Calculated properties

Task: estimate the HSE result for a neutral scandium monovacancy (7-fold site) in orthorhombic Sc3Ge4 (Cmcm) (Sc-rich limit, 42-atom supercell) (remark: doubtful: it includes the strain energy of another functional's geometry).
Answer: defect formation enthalpy ΔH_f 3.6 eV

Task: estimate the r²SCAN result for a neutral tantalum monovacancy (site 2 of 2) in orthorhombic ZrTa2MoS8 (Pmm2) (24-site supercell, all Δμ = 0 relative to the elemental phases) (remark: doubtful: it includes the strain energy of another functional's geometry).
Answer: defect formation enthalpy ΔH_f 6.2 eV

Task: estimate the GGA-PBEsol result for a neutral O interstitial in HfTaNbC3 (P3m1) (48-atom cell, from the pure elements).
Answer: defect formation enthalpy ΔH_f 0.8 eV

Q: What does HSE give for a neutral Cu vacancy in Pt8PdCu2 (P-1) (33-atom cell, from the pure elements) (remark: doubtful: it includes the strain energy of another functional's geometry)?
A: The defect formation enthalpy ΔH_f is 1.5 eV.

Q: What does GGA-PBEsol give for neutral boron in an interstitial position in rhombohedral Y3Cu2Ga7 (R-3m) (48-site supercell, all Δμ = 0 relative to the elemental phases)?
A: The defect formation enthalpy ΔH_f is 2.1 eV.

Q: What does HSE give for a neutral Rh-on-Mg antisite (12-fold site) in Mg2ZrRh (C2/m) (32-atom cell, from the pure elements) (remark: doubtful: it includes the strain energy of another functional's geometry)?
A: The defect formation enthalpy ΔH_f is -0.6 eV.

Task: estimate the PET-MAD-S 1.6 (machine-learned potential) result for a neutral N vacancy in Zr3N2 (Immm) (35-atom cell, Zr-rich).
Answer: defect formation enthalpy ΔH_f 0.4 eV

Task: estimate the r²SCAN result for a neutral silver monovacancy in monoclinic AgSn4 (C2/m) (Sn-rich limit, 30-atom supercell).
Answer: defect formation enthalpy ΔH_f 0.9 eV

Task: estimate the r²SCAN result for a neutral Ni-on-Al antisite (14-fold site) in Ru2NiAl2 (I4mm) (25-atom cell, from the pure elements).
Answer: defect formation enthalpy ΔH_f 1.6 eV

Q: What does HSE give for a neutral copper monovacancy in cubic PdCu4Sb (F-43m) (24-site supercell, all Δμ = 0 relative to the elemental phases) (remark: doubtful: it includes the strain energy of another functional's geometry)?
A: The defect formation enthalpy ΔH_f is 0.5 eV.

Q: What does GGA-PBEsol give for a neutral Si vacancy (3-fold site) in Y2Au2Si3 (P21/m) (28-atom cell, from the pure elements)?
A: The defect formation enthalpy ΔH_f is 1.4 eV.

Task: estimate the MACE-MPA-0 (machine-learned potential) result for neutral antisite nickel on the platinum sublattice in tetragonal Fe2PtPdNi8 (P4/mmm) (48-site supercell, all Δμ = 0 relative to the elemental phases).
Answer: defect formation enthalpy ΔH_f 0.1 eV

Task: estimate the GGA-PBEsol result for a neutral platinum monovacancy in tetragonal PtCu (I41/amd) (Pt-rich limit, 32-atom supercell).
Answer: defect formation enthalpy ΔH_f 1.2 eV

Task: estimate the r²SCAN result for a neutral iridium monovacancy (site 1 of 3) in cubic FeIr7 (Fm-3m) (Ir-rich limit, 32-atom supercell).
Answer: defect formation enthalpy ΔH_f 2.4 eV

Task: estimate the r²SCAN result for neutral antisite titanium on the zirconium sublattice in monoclinic ordered Hf0.25Zr0.5Ti0.25O2 (C2/m) (36-site supercell, all Δμ = 0 relative to the elemental phases).
Answer: defect formation enthalpy ΔH_f 1.1 eV

Q: What does r²SCAN give for a neutral tungsten monovacancy (next to 8 W) in tetragonal TaW5Mo2 (I4/mmm) (32-site supercell, all Δμ = 0 relative to the elemental phases)?
A: The defect formation enthalpy ΔH_f is 4.5 eV.